Calculated properties

| crystal | space group | case | method | remark | result |
|---|---|---|---|---|---|
| Y6WO12 | R-3 | - | DFT-PBEsol | - | theoretical band gap 3.08 eV |
| AgHg2Te4Tl | I-42m | - | DFT-PBEsol | - | volume 34.3 Å³ per atom |
| CdAl2GeSbAs3 | Cm | - | DFT-r2SCAN | doubtful | mean electron effective mass 0.17 electron masses |
| Cu3Sn | I4/mmm | - | HSE12 | without LO-TO splitting | highest zone-center phonon frequency 195 cm⁻¹ |
| chalcopyrite BCuSe2 | I-42d | under biaxial strain of -3% in the (100) plane | DFT-r2SCAN | - | energy relative to the unstrained cell 15.01 meV/atom; mean in-plane stress, positive in tension -4.855 GPa |
| ordered Pb2Ge1.5Si1.5 | Imm2 | - | MACE-MPA-0 (machine-learned potential) | without LO-TO splitting | highest zone-center phonon frequency 378 cm⁻¹ |
| At3Ga2 | I41/amd | under biaxial strain of -1.5% in the (110) plane | DFT-PBEsol | doubtful | density of states within about 0.2 eV of the Fermi level 0.147 states/eV per atom |
| AgBO2 | C2/c | - | GW (G0W0 from r²SCAN) | - | theoretical smallest direct gap 3.644 eV |
| Ge2Rh | Fm-3m | - | DFT-r2SCAN | without LO-TO splitting | highest zone-center phonon frequency 183 cm⁻¹ |
| NbWMo2 | P4/mmm | - | DFT-r2SCAN | - | resistivity from phonons at 300 K (in the basal plane) 4.126 μΩ cm; resistivity from phonons at 300 K (along c) 4.253 μΩ cm; electron-phonon coupling constant λ 0.239; electrons' mean free path at 300 K 20.50 nm |
| BaCl4F4Sr3 | I4mm | - | SevenNet-0 (machine-learned potential) | - | lowest optical phonon at the zone centre (negative if imaginary) 51.97 cm⁻¹ |
| P2SeTe2 | C2/m | - | PET-OMAD-S+D3(BJ) (machine-learned potential) | - | highest zone-centre vibration of the computed cell 325.2 cm⁻¹ |
| CuHg2InS4 | Cm | using the CuHg2InSe4 cell parameters | DFT-PBEsol | without LO-TO splitting | highest zone-center phonon frequency 256 cm⁻¹ |
| B2 CoGa | Pm-3m | +6.75% shear deformation between [001] and [110] | DFT-PBEsol | - | lowest optical phonon at the zone centre (negative if imaginary) 202.5 cm⁻¹ |
| ε-FeSi-type nickel monosilicide | - | uniaxial strain ∥ [111]: +2.4% | HSEsol | - | density of states within about 0.2 eV of the Fermi level 0.238 states/eV per atom; energy relative to the unstrained cell 4.393 meV/atom; uniaxial stress, positive in tension 4.849 GPa |
| KNaS | P63/mmc | - | DFT-PBEsol | - | mean electronic relative permittivity 3.736; long-wavelength refractive index (mean over directions) 1.933; birefringence (extraordinary less ordinary index) 0.057 |
| BeCd4Se2Te3 | Cm | - | vdW-DF3-opt1 | - | formation energy -0.43 eV per atom |
| MgPb3SnTe5 | R3m | - | PET-OMAD-S (machine-learned potential) | - | formation energy -0.44 eV per atom |
| K2CrH5 | P4/mmm | - | DFT-PBEsol | not the ground state | elastic Debye temperature 382.5 K |
| As2In2STe5 | R3m | - | r²SCAN+rVV10 | doubtful: the gap is so narrow that the bands may be inverted | mean electron effective mass 0.19 electron masses |
| Ag5Cu | P-3m1 | - | DFT-PBEsol | - | volume 15.9 Å³ per atom |
| AgGe2SrZn | I-4m2 | - | PET-OMat-S (machine-learned potential) | - | shear modulus (Hill average) 29.18 GPa; Young's modulus (Hill average) 74.55 GPa; elastic constant C11 98.63 GPa; elastic constant C12 25.25 GPa; elastic constant C13 37.86 GPa; elastic constant C33 105.0 GPa |
| Au3Co | R-3m | - | DFT-PBEsol | - | longitudinal speed of sound in a polycrystal 3.588 km/s; transverse speed of sound in a polycrystal 1.398 km/s; elastic Debye temperature 188.8 K |
| Zn3S2Te | P63mc | - | DFT-r2SCAN | - | lattice constant a 3.984 Å; lattice constant c 19.57 Å; density 4.789 g/cm³; mean distance to the nearest neighbour 2.377 Å |